First-principles data

Q: What does r2SCAN give for chalcopyrite CuBSe2 (I-42d) (at 6 GPa)?
A: The theoretical direct band gap is 1.601 eV.

Q: What does rVV10 give for Ga₄Al₄Se₇S (#156)?
A: The formation energy is -0.66 eV per atom.

Q: What does r2SCAN give for Be₃CdHg₃S₇ (#160) (uniaxial strain ∥ [0001]: -1%)?
A: The ⟨ε_⊥⟩ is 0.391 %.

Task: estimate the r2SCAN result for Cs₂SrSnGeTe₄ (#8).
Answer: average Te-site bond length (first coordination sphere) 2.945 Å

Task: estimate the PBEsol result for NbAs2 (C2/m) (started as C2).
Answer: formation energy -0.60 eV per atom

Q: What does HSE06 give for CsNa₂As (#160)?
A: The theoretical direct band gap is 0.527 eV and the E − E(Pmmn) is 24.05 meV per atom.

Task: estimate the vdW-DF-cx result for CaLaZn (#107).
Answer: bulk modulus 36 GPa

Task: estimate the evGW0@r²SCAN result for SiGe (P-6m2) (+1.5% biaxial strain in the (10-10) plane, other dimensions held).
Answer: theoretical direct band gap 1.343 eV

Task: estimate the PBEsol result for LaGaB₂O₆ (#148).
Answer: minimum optical phonon frequency ω_min at the Γ point (imaginary modes negative) 97.69 cm-1, mean clamped-ion dielectric constant 3.661, orientationally averaged refractive index in the long-wavelength limit 1.913 and signed birefringence (n_ε − n_ω) -0.095

Q: What does HSE06 give for ScFeSi (Pnma)?
A: The formation energy is -0.27 eV per atom.

Q: What does PBEsol give for CaAgTe₂ (#123) (fixed CaAgSe₂ cell)?
A: The density of electronic states g(E) within roughly 0.2 eV on either side of the Fermi level is 0.391 states/eV per atom and the mean magnitude of the group velocity on the Fermi surface is 6.167 10⁵ m/s.

Q: What does r2SCAN give for Fe₈Co₄PbGe₃ (#215)?
A: The C44 is 120.0 GPa, the maximum atom-resolved spin moment is 2.921 Bohr magnetons, the Hill-averaged Poisson ratio is 0.318, the longitudinal sound velocity v_l (polycrystalline) is 5.166 km/s, the speed of sound (shear waves, polycrystal) is 2.668 km/s and the Debye temperature from elastic constants is 386.2 K.